Computed values

According to LAK on r2SCAN geometries, an O atom (neighbours Ga at 1.96 Å (which has 5 O), Ga at 2.07 Å (5 O), In at 2.21 Å (5 O), In at 2.22 Å (6 O); 3.74 Å from the defect) at interstitial H (charge -1; as H on metal; nearest metals Ga at 1.7 Å, Zn at 1.8 Å, Ga at 2.9 Å, Zn at 2.9 Å and Ga at 3.2 Å) in non-crystalline InGaZnO4 (remark: such values missed their lab check; a learned potential made the glass; usually not the lowest form at this charge) has a ¹⁷O NMR quadrupolar coupling parameter C_Q of 1.81 MHz and an asymmetry ηQ of the quadrupole coupling tensor of 0.56.